Computed values

compound  symmetry  case  functional  remark  result
gallium(III) nitride  #186  wurtzite-type, compressed along [2-1-10] with transverse and shear stresses relaxed to zero  DFT-r2SCAN  not checked against measurements; in r2SCAN an instability sets in before the peak  ratio of theoretical strength to Young's modulus (σth/E) 0.534
reaction Ru(C6H6)(chd)* → Ru(chd)* + C6H6* on Ru(0001) precovered with 1.3 chd per nm²  -  1.59 nm² cell, chd: 1,3-cyclohexadiene  harmonic transition-state theory on r2SCAN+rVV10//rev-vdW-DF2  the same calculation in rev-vdW-DF2 missed its lab check on clean surfaces' barriers; the search may have missed a lower arrangement of the layer; the path may rise further; only an estimate, as no saddle converged; may be too fast, as any rise to the separated fragments isn't counted  log10 of the forward rate constant in s⁻¹ at 200 °C 4.4; log10 of the forward rate constant in s⁻¹ at 300 °C 5.8; log10 of the forward rate constant in s⁻¹ at 400 °C 6.9
dissociative ionization of gaseous WO by electron impact to form W⁺ + O + 2 e⁻  -  -  B2GP-PLYP-D3(BJ)//ωB97X-D3(BJ)  not checked against measurements; includes a large, rough spin-orbit shift; a ground state's spin is unsure  0 K thermochemical threshold energy 15.16 eV
amorphous SiO2 with 4.1 OH/nm²  -  reaction O-H* + MoCl5 → O-MoCl4* + HCl at a full inhibitor layer of benzotriazole (bound by benzotriazole + OH* → C6H4N3* + H2O; 2.1 per nm²), less one molecule per cell,, cell footprint 1.45 nm², gas pressure set to 10 Pa  transition-state theory on r2SCAN+rVV10  not checked against measurements; one patch of a glass that a learned potential made; the reference layer relaxed to a lower form; the slab has a lower form; with estimated vibrations  log10 of the site-normalised net rate (s⁻¹) at 250 °C, parallel reactions not considered 0.9; log10 of the site-normalised net rate (s⁻¹) at 400 °C, parallel reactions not considered 0.5; log10 of the site-normalised net rate (s⁻¹) at 550 °C, parallel reactions not considered 0.3
Co at the coincidence interface of Cu(111) with two sheets of graphene  -  one solute atom per 0.66 nm², matched at 12:13 surface cells, rotated by 16.1°, graphene strained by -1.5% and -1.5%  rev-vdW-DF2  not checked against measurements; an idealized interface, with no sites tried inside the graphene  solute binding energy at the most stable site relative to a substitutional site in bulk Cu, negative if bound 0.05 eV
initially bare (0001) surface of α-Al2O3 after O → 2 F exchange at 10.2 O sites per nm²  -  reaction O(surface) + F2(g) → 2 F(surface) + 1/2 O2(g), 1.37 nm² slab cell  rev-vdW-DF2//r2SCAN+rVV10  not checked against measurements; a rebuilt layer, which a real surface needn't reach  integral reaction energy at this coverage, averaged from zero coverage -4.91 eV
SiCl2(ads) → SiCl(ads) + Cl(ads) on Rh(111) at a CO precoverage of 7.9 nm⁻²  -  slab cell with a surface area of 1.01 nm²  harmonic transition-state theory on optB88-vdW//rev-vdW-DF2  the same calculation in rev-vdW-DF2 missed its lab check on clean surfaces' barriers  log10 of the forward rate constant in s⁻¹ at 200 °C 7.7; log10 of the forward rate constant in s⁻¹ at 300 °C 8.6; log10 of the forward rate constant in s⁻¹ at 400 °C 9.2; common logarithm of the rate constant of the back reaction in s⁻¹ per site, at 300 °C and unit coverages 8.2
molybdenum  #229  isolated [111] nanowire with a diameter of 0.47 nm, made, 3 atoms in one repeat length  DFT-r2SCAN  the relaxation wasn't fully converged; magnetic here, unlike the bulk, perhaps spuriously; its moments are unsure; functionals differ widely on its moments; another spin state competes  N(EF) 0.883 states/(eV atom)
aqueous etch step in which H2O cleaves the Si-Si bond of SiH(GeH3)2-SiH3 (cluster model of SiGe)  -  in neat water with 3 additional explicit waters, direct route without adduct formation  r2SCAN-D4/SMD//B3LYP-D4  this method missed its lab check; in ωB97M-V/SMD it lies below a neighboring minimum, so is no barrier from that side  ΔG(separated reactants → TS2) at 25 °C with 3 H transfers in TS2 116.4 kJ mol⁻¹
amorphous multicomponent oxide with In, Ga and Zn cations in a mole ratio of 1:2:1  -  O atom (bonded to 2 In, 1 Ga and 1 Zn; 3.05 Å from the defect) at interstitial H (charge +1; as a hydroxyl; nearest metals Ga at 2.4 Å, Zn at 2.7 Å, In at 2.7 Å, Ga at 2.8 Å and In at 3.0 Å)  LAK on r2SCAN geometries  such values missed their lab check; a learned potential made the glass  ¹⁷O quadrupolar coupling constant C_Q 2.27 MHz
initial complex formed by ScBr3 and SiH2Cl2 en route to Sc(SiHCl2)Br2 and HBr via gas-phase silylation  -  multiplicity = 1  ωB97X-D3(BJ)  -  r_H–Br (bond formed during the reaction) 3.18 Å; H-Br MBO (bond formed on reaction) 0.00
the gas-phase dissociation IBr → I + Br  -  -  PBE0-D3(BJ)//ωB97X-D3(BJ)  not checked against measurements  0 K bond dissociation energy 1.80 eV
AlN(10-10) with NH2 and H coadsorbed one per site on all first-layer Al and N atoms respectively  -  band of the rock of CH3 bonded to Si (mixed with the antisymmetric Si-C stretch of CH3 bonded to Si; the 3rd highest in wavenumber of 3 such; 2 modes per cell) at the reacting site after the step N-H* + SiMe3(NMe2) → N-SiMe3* + HNMe2, 0.9 nm² per periodic cell  rev-vdW-DF2  the product may have lower forms  harmonic band position averaged over modes with intensities as weights 656 cm⁻¹
wurtzite zinc(II) oxide  -  Fe_Zn, charge +1, spin 5/2, about C3v symmetry, nucleus: O with 4 Zn at 1.96 to 1.98 Å, 4.95 Å from the atom with the most spin, mean of 9 alike  DFT-HSE06  -  Fermi contact hyperfine coupling a_iso of ¹⁷O -0.29 MHz; electron–nuclear dipolar coupling constant T for ¹⁷O (A∥ = A_iso + 2T) -0.17 MHz; eQV_zz/h at the ¹⁷O nucleus -0.30 MHz; asymmetry parameter η 0.43; atomic spin population (Voronoi partitioning) 0.003 electrons; p contribution to the site's PAW-sphere spin magnetisation 0.002 electrons
P in the symmetric tilt Σ3(112)/[1-10] GB of fcc Cu  -  solute coverage of one atom per 0.63 nm²  DFT-PBEsol  the same calculation in r2SCAN missed its lab check  solute binding energy at the most stable site relative to a substitutional site in bulk Cu, negative if bound -0.33 eV
Ni(dmap) adsorbed on Ni/Si-terminated NiSi(010) (axes b < a < c)  -  dmap: 1-dimethylamino-2-propoxide  rev-vdW-DF2  -  shortest Ni-Si distance (adsorbate Ni, surface Si) 2.19 Å; shortest Ni(adsorbate)–Ni(surface) bond length 2.45 Å; shortest O-Si distance (adsorbate O, surface Si) 1.68 Å; max. C-C bond length (adsorbate) 1.53 Å; intra-adsorbate C–O bond length 1.44 Å; intra-adsorbate Ni–N bond length 2.06 Å
aqueous cleavage of the Ge-S bond of Ge(OH)3-SGeH3 (a cluster model of sulfur-passivated germanium) by OH⁻  -  associative attack at 1 molar etchant, with 3 more water molecules included explicitly  LC-ωPBE-D3(BJ)/SMD//B3LYP-D4  this method missed its lab check; the change with temperature is unreliable  decadic logarithm of the Eyring–Polanyi rate per bond in s⁻¹ at 80 °C with etchant at 1 mol dm⁻³ 5.3
wz-AlN with a cation-site B concentration of 16.7%  -  (0001) film, εxx = εyy = -3%, single SQS cell (Al40B8N48)  DFT (LDA)  not checked against measurements  lattice parameter a 2.912 Å; c-axis length 4.898 Å
gaseous Al(OMe)3  -  name: trimethoxoaluminium  binary-encounter-Bethe (BEB) theory on Hartree-Fock orbitals with an ωB97M-V threshold  not checked against measurements  maximum of the total ionization cross section σ_ion(E) for electron collisions 15.3 Å²; electron energy at the ionization cross section maximum 84 eV
β-Si3N4(0001) with 6.0 OH/nm² and 6.0 NH/nm²  -  reaction O-H* + MoO2Cl2 → O-MoO2Cl* + HCl at a full inhibitor layer of (dimethylamino)trimethylsilane (bound by SiMe3(NMe2) + H* → SiC3H9* + C2H7N; 2.0 per nm²), in-plane cell area 1.50 nm²  HSE06-D3(BJ)//r2SCAN+rVV10  not checked against measurements; the slab has a lower form  reaction energy including product desorption, relative to the separated reactants 0.32 eV
cleavage of the CrO2F–F bond in gas-phase CrO2F2  -  -  CCSD(T)//ωB97X-D3(BJ)  not checked against measurements; some of this molecule's thresholds have a large triples correction; spin-contaminated  0 K bond dissociation energy 4.75 eV
clean (001) surface of C54-TiSi2  -  tetrakis(dimethylamido)hafnium adsorbed on a full inhibitor layer of aniline (bound by aniline → C6H6N* + H*; 4.5 per nm²), in-plane cell area 1.57 nm²  rev-vdW-DF2//r2SCAN+rVV10  not checked against measurements; the slab has a lower form  energy change on adsorption of the intact molecule (negative if bound) -0.54 eV
O in the symmetric tilt Σ3(112)/[1-10] GB of fcc Ir  -  solute coverage of one atom per 0.72 nm²  RPBE  only its sign in r2SCAN was checked against measurements  change in ideal work of separation per segregant atom, Rice-Wang thermodynamic model, segregant at its most favourable site on either fracture surface (negative if embrittling) -3.86 eV
polar orthorhombic (Pca21) ZrO2 with Ca on 6.25% of the cation sites and W on 6.25% of the cation sites  -  stress-free, one quasi-random Zr28Ca2W2O64 cell, single domain, axis 1 the long one and 3 along the polarization as counted from fluorite  DFT-PBEsol  not checked against measurements  elastic modulus C11 326 GPa; elastic modulus C22 351 GPa; elastic modulus C33 342 GPa; elastic modulus C23 118 GPa; elastic modulus C13 101 GPa; elastic modulus C12 128 GPa